compound & case & method & remark & isotropic ²⁷Al HFCC [MHz] & ²⁷Al anisotropic hyperfine constant b (A∥ = a + 2b) [MHz] \\
\hline
wurtzite aluminium nitride & $\mathrm{Hf_{Al}}$–$\mathrm{v_{Al}}$ center, charge -1, spin 1/2, about C1 symmetry, nucleus: Al with 4 N at 1.87 to 1.89 Å, 1.87 Å from the atom with the most spin & DD-PBE0 on HSE06 geometries & the isotropic part lacks core polarization & -29.5 & 1.33 \\